First-principles data

We ran r2SCAN meta-GGA on YRu2Zn2C (P4/mmm) and found that its electronic density of states near the Fermi level (within about 0.4 eV) is 0.447 states/eV per atom.